DFT results

Lu-doped antipolar orthorhombic Pbca Hf0.5Zr0.5O2 with 6.25% Lu on the cation sites and 1.56% charge-compensating O vacancies on the O sites, ε_xx = ε_yy = 0% referred to the polar phase's (111) plane, this phase's own lowest-energy orientation, one SQS realization, Hf15Zr15Lu2O63
functional: DFT-PBEsol
remark: not checked against measurements
minimum pseudocubic lattice parameter: 5.022 Å
middle pseudocubic lattice parameter: 5.086 Å
maximum pseudocubic lattice parameter: 5.239 Å

m-HfO2, Br substituting for O, net charge -1, at the O lattice position having 3 Hf atoms 2.04 to 2.14 Å away
functional: DFT (r2SCAN)
O Bader charge averaged over 3 atoms located 2.9 Å from the center of the defect: -1.34 e
mean net Bader charge of 2 oxygen atoms located 3.0 Å from the center of the defect (algebraically lower of 2 site types there): -1.35 e
Bader charge of one O atom 3.0 Å from the defect center (higher value of the 2 types at that distance): -1.30 e
Bader partial charge q on one hafnium atom lying 3.1 Å from the defect center: 2.63 e
Bader partial charge q on one oxygen atom lying 3.2 Å from the defect center: -1.31 e
Bader partial charge q on one hafnium atom lying 3.3 Å from the defect center: 2.64 e

4H-SiC, complex formed by Ga substituting for Si and an O interstitial, 4H polytype, charge 0, spin 1/2, on the quasi-cubic site of Si, about Cs symmetry, nucleus: Si with 4 C at 1.86 to 1.89 Å, 4.46 Å from the atom with the most spin, mean of 2 alike
functional: hybrid DFT (HSE06)
remark: the isotropic part lacks core polarization
²⁹Si isotropic hyperfine coupling constant: -11.9 MHz
b(²⁹Si) (A∥ = a + 2b): -1.46 MHz

F-43m ZnTe with [I_Te] = 1.1×10²¹ cm⁻³ (6.25% of Te sites), periodic dopant array, charge state q = 0, cell fixed to the undoped r2SCAN+rVV10 lattice, no SOC
functional: LAK on r²SCAN geometries
remark: the same calculation in HSE06 missed its lab check
increase in the optical gap ΔE_g,opt (undoped host, rigid bands, equal electron density): 0.635 eV
m*_opt (undoped host, rigid bands, same electron concentration): 0.290 m_0
unscreened plasma energy of the undoped host in the rigid-band approximation at the same electron concentration: 2.30 eV

ZnInGaO4 (R3m), As on In's site, ordered model, charge +2, no free-carrier scattering, 1e20 defects/cm³
functional: HSE06 (partly with r²SCAN force constants) + T-matrix and Boltzmann transport
remark: the same calculation in r2SCAN missed its lab check on dopants that give free carriers; the defect's scattering is probably a little low; the real, disordered material conducts heat much less well
average inverse relaxation time for phonon-defect scattering at 0.5 THz: 0.028 ns⁻¹
average inverse relaxation time for phonon-defect scattering at 1 THz: 0.43 ns⁻¹
average inverse relaxation time for phonon-defect scattering at 1.5 THz: 2.1 ns⁻¹
average inverse relaxation time for phonon-defect scattering at 2 THz: 6.5 ns⁻¹

bare Cu(111), O atom (bonded to C and Sn) of intact adsorbed Sn(OMe)4, coverage 1.14 per nm²
functional: PBEsol ΔSCF on r²SCAN+rVV10 geometries
remark: not checked against measurements; partly dissociated, with a bond stretched by over 18%; a charge-transfer final state, so the main line may lie higher
core-level O 1s binding-energy shift (relative to O bonded to C and Sn in gaseous Sn(OMe)4, after adding the adsorbate-free surface's work function): -1.71 eV

monoclinic Hf0.75Zr0.25O2, space group P21/c, with Si substituted on 3.12% of the cation sublattice, unstressed, disorder represented by a single Hf23Zr8SiO64 quasirandom cell
functional: hybrid DFT (HSE06)
mean strain-clamped static permittivity, electronic plus ionic: 17.3
ε_min^S (static, smallest principal value): 14.8
middle eigenvalue of the static dielectric tensor at fixed strain: 17.6
largest principal static dielectric constant at fixed strain: 19.7

initial complex formed between RhCl3 and H2O2 in the gas phase before protolytic cleavage to Rh(OOH)Cl2 and HCl, total electron spin 0
functional: ωB97X-D3(BJ)
remark: a ground state's spin is unsure
entropy relative to the separated reactants at 298 K and 1 bar: -162.2 J/(mol K)